DFT results

compound	system	functional	remark	result
polar orthorhombic ZrO2 (space group 29) with cation-site Al at 6.25% and compensating O vacancies on 1.56% of the O sublattice	film orientation (111), +2% biaxial strain, single quasi-random Zr30Al2O63 supercell, lowest unconstrained path located for switching 32 formula units	HSE06 on r2SCAN+rVV10 geometries	the polar phase is strongly distorted	calculated energy band gap (at the transition state) 5.02 eV
diamond cubic Si	sulfur on a lattice site adjacent to antimony on a lattice site, charge +1, atom: Sb with 3 Si at 2.55 Å and 1 S at 3.23 Å, part of the defect	r2SCAN ΔSCF	such values missed their lab check, which had only other elements; one k-point can split like atoms by about 0.3 eV	Sb 3d BE shift referenced to the antimony-on-silicon defect with charge +1 -0.96 eV; Sb 3d BE shift due to initial-state effects, relative to the Sb-on-Si defect at q = +1 -0.98 eV; final-state component of the Sb 3d CLS (vs. Sb_Si with q = +1) 0.02 eV
wz-AlN with a cation-site In concentration of 16.7%	film orientation (0001), -3% biaxial strain, single quasi-random Al40In8N48 supercell, lowest unconstrained path located for switching 48 formula units	HSE06 on r2SCAN+rVV10 geometries	not checked against measurements	ferroelectric switching barrier 103.3 meV per formula unit
aqueous conversion of [Cd(C4H4O6)(H2O)5] (capped trigonal prismatic, singlet, ligand bound by 1 alcohol OH and 1 carboxyl O, protonated at alcohol O and coordinated alcohol O) to [Cd(C4H4O6)(H2O)4] (capped octahedral, singlet, ligand bound by 2 alcohol OH and 1 carboxyl O, protonated at coordinated alcohol O ×2)	balanced by liquid water; ligand, in any protonation state: L-tartrate	ωB97M-V/SMD//B3LYP-D4 with no outer waters	not checked against measurements	ΔG° at 25 °C -6.0 kJ mol⁻¹
gaseous BCl2	name: boron dichloride	CCSD(T)//ωB97X-D3(BJ)	not checked against measurements	vertical ionization energy 8.77 eV; E(neutral) − E(anion) with both at the neutral equilibrium geometry 0.75 eV; adiabatic electron affinity E_ea 1.43 eV; vertical detachment energy of the anion 2.21 eV
gas-phase dissociative ionization e⁻ + GeMe3(dmae) → GeMe3 + dmae⁺ (rearranged) + 2 e⁻	dmae: 2-dimethylaminoethoxo	PBE0-D3(BJ)//ωB97X-D3(BJ)	not checked against measurements	thermochemical threshold E_th(0 K) 8.78 eV
W at the (11-23)[1-100] symmetric tilt grain boundary in hcp Ru	one solute atom per 0.83 nm²	r²SCAN	only its sign was checked against measurements; the host has moments that may be an artifact	Rice-Wang ΔW_sep per solute, no solute migration to a better surface site after cleavage (< 0 embrittling) 0.59 eV; W_sep(segregated) − W_sep(clean), as-cleaved solute position 0.11 J/m2
Mo(NO) adsorbed on Mo(321)	-	rev-vdW-DF2	a ligand is bound by another atom than usual; some starts fell apart, so it may be short-lived	shortest Mo_ads–Mo_surf distance 2.44 Å; smallest bond length between N of the adsorbate and Mo of the surface 2.05 Å; smallest bond length between O of the adsorbate and Mo of the surface 2.16 Å; Mo–O bond length in the adsorbate 2.15 Å; N–O bond length in the adsorbate 1.47 Å
surface-bound SiFN(CH3)2 on silicon-terminated C54-TiSi2(111)	-	rev-vdW-DF2	-	smallest bond length between N of the adsorbate and Si of the surface 2.06 Å; smallest bond length between Si of the adsorbate and Ti of the surface 2.41 Å; shortest Si_ads–Si_surf distance 2.51 Å; maximum C–N bond distance in the adsorbate 1.49 Å; N–Si bond length in the adsorbate 1.85 Å; Si–F bond length in the adsorbate 1.63 Å
clean platinum (111) surface	reaction MoO2Cl2 → MoO2Cl* + Cl* at a full inhibitor layer of 3-hexyne (bound by hexyne → C6H9* + ½ H2; 3.0 per nm²), less one molecule per cell,, surface cell area 1.67 nm²	r2SCAN+rVV10	not checked against measurements	ΔE_r for forming the adsorbed products from the non-interacting reactants -1.60 eV
hydroxylated α-Al2O3(0001) (15.3 bridging OH/nm²)	band of the O-H stretch of weakly hydrogen-bonded OH bonded to two Al (the lower in wavenumber of 2 such; one mode per cell) at the reacting site after the step O-H* + MoOCl4 → O-MoOCl3* + HCl, 1.4 nm² surface cell	GGA-PBEsol	not checked against measurements; the product may have lower forms; rough, from few k-points	infrared band strength per cell, summed over the two in-plane axes 530 km/mol
gaseous MoO2(NMe2)2⁻	doublet, anion of: bis(dimethylamido)dioxomolybdenum	ωB97X-D3(BJ)	-	ZPE correction 4.588 eV
aqueous oxidation of the Si-Si bond of SiH-Si under the dimer of a nine-atom cage cut from Si(100) and capped with H (a cluster model of silicon) by H2O2	etchant conc. 1 M, 3 added explicit waters, alternate to the lowest path located, single-step oxidation mechanism	PBE0-D3(BJ)/SMD//B3LYP-D4	this method missed its lab check	effective activation Gibbs energy at 25 °C (maximum rise above the lowest preceding minimum, reactants included) 114.6 kJ mol⁻¹
T-phase (P42/nmc) ZrO2 (110) film with 6 layers of metal ions and vacuum on both sides	1 O removed from each face of the 26 Å² slab cell with 2 Cl added for each one, indexed using cell edges of 3.6, 3.6 and 5.2 Å	r2SCAN+rVV10	not checked against measurements; it may have no barrier to the lower form; only metastable	specific surface energy (mean of both faces, relative to the crystal and free HCl and H2O at 0 K) 1.21 J/m2; energy above the monoclinic bulk (space group P21/c), with HCl and H2O referenced to the free molecules at 0 K 393.1 meV per cation; ΔE_rxn per O exchanged for 2 Cl (clean-slab reference, HCl consumed, H2O formed, negative if favored) -1.535 eV; ΔE above the lowest-energy configuration found for the same film 50 meV per cation; magnitude of the vacuum-level step across the film 0.03 eV; shift in bulk-based ionization potential from the bare-slab value (averaged over both surfaces) 0.92 eV
SiBCN (amorphous, 8 at% H, model formula Si28B24N54C8H10)	reaction Si-C + H2O → Si-OH + H-C of one molecule with one Si-C bond, attack at the Si of one SiN2C2 unit, 1.81 Å bond taken as typical, leaving C attached to 2 B and 2 Si at 81°, 104° and 132° to this bond	r2SCAN+rVV10	the glass is a bond-switching model; this glass's gap and easiest reactions may be those of defects	zero-point contribution to the precursor-state energy (referenced to the gas-phase molecule and pristine glass) 0.08 eV
amorphous InGaZnO4 of low density (4.75 g/cm³)	O atom (bonded to 1 In, 1 Ga and 2 Zn; 3.29 Å from the defect) at an O vacancy holding one H (charge +1; as H on metal; the missing O was bonded to 1 In, 2 Ga and 1 Zn; nearest metals Ga at 1.9 Å, Ga at 2.2 Å, In at 2.3 Å, Zn at 2.5 Å and Ga at 3.0 Å)	r²SCAN	not checked against measurements; a learned potential made the glass; without the cell's charged background, about 0.2 eV higher per unit of positive charge; with the core hole its sign may differ	initial-state O 1s core-level binding energy shift relative to the O average in the defect-free film 0.55 eV; initial-state O 1s core-level binding energy shift relative to the same atom in the defect-free structure 0.06 eV